First-principles data

optB88-vdW predicts that Mo$_{2}$CoNiSi$_{2}$ (R-3m) ((0001) plane strained biaxially by +2%, remaining dimensions unchanged) has a N(E) within ~0.2 eV of E$_{F}$ of 0.629 states/eV per atom. DFT-PBEsol gives ZrTa$_{2}$ (I4/mmm) (-1.5% uniaxial strain parallel to [001]) a N(E) within ~0.2 eV of E$_{F}$ of 1.306 states/eV per atom, an average v$_{F}$ of 3.629 10⁵ m/s, an E$_{strained}$ − E$_{unstrained}$ of 1.896 meV/atom and a tension-positive uniaxial stress of -2.070 GPa. WC predicts that Ag$_{2}$Nb$_{2}$O$_{3}$Se$_{3}$ (R3) (constrained to the Na$_{2}$Nb$_{2}$O$_{3}$Se$_{3}$ lattice) has a N(E) within ~0.2 eV of E$_{F}$ of 0.585 states/eV per atom. DFT-PBEsol predicts that TaVN$_{2}$ (P-6m2) ((10-10) plane strained biaxially by +2.4%, remaining dimensions unchanged) (remark: doubtful) has a N(E) within ~0.2 eV of E$_{F}$ of 0.084 states/eV per atom. AM05 gives HfVW$_{2}$Si$_{4}$ (Pmm2) a N(E) within ~0.2 eV of E$_{F}$ of 0.548 states/eV per atom. rSCAN predicts that Ni$_{6}$In$_{2}$BiSb (Pmm2) (biaxially strained by +0.5% in the (100) plane) has a N(E) within ~0.2 eV of E$_{F}$ of 0.557 states/eV per atom. DFT-PBEsol predicts that PdFe (P-6m2) (on the lattice of CoFe) has a N(E) within ~0.2 eV of E$_{F}$ of 1.456 states/eV per atom, an average v$_{F}$ of 2.945 10⁵ m/s, a degree of spin polarisation around E$_{F}$ of 38.05 %, a Drude plasma energy ħω_p averaged over directions of 6.889 eV, a bare in-plane plasma frequency ω$_{p}$,ab of 6.858 eV and a Drude plasma frequency for light polarized along c of 6.952 eV. rev-vdW-DF2 gives TiZrTe$_{4}$ (P2/m) (-1.2% uniaxial strain parallel to [010]) (remark: doubtful) a N(E) within ~0.2 eV of E$_{F}$ of 0.379 states/eV per atom. DFT-PBEsol gives Mn2FeCo (Immm) (+1.6% biaxial strain in the (001) plane) (remark: doubtful) a N(E) within ~0.2 eV of E$_{F}$ of 1.340 states/eV per atom, an average v$_{F}$ of 2.302 10⁵ m/s, a highest spin moment of any atom of 2.126 μB and an E$_{strained}$ − E$_{unstrained}$ of 6.842 meV/atom. DFT-PBE gives IrNiGe (P6$_{3}$/mmc) a N(E) within ~0.2 eV of E$_{F}$ of 0.512 states/eV per atom. DFT-PBEsol predicts that WN (tungsten mononitride) (P6$_{3}$mc) has a N(E) within ~0.2 eV of E$_{F}$ of 0.666 states/eV per atom, an average v$_{F}$ of 4.010 10⁵ m/s and an E − E(WC-type) of 64.72 meV/atom. PW91 gives Ag2Cu3InSn2 (Pm) (at 4.5 GPa) a N(E) within ~0.2 eV of E$_{F}$ of 0.333 states/eV per atom.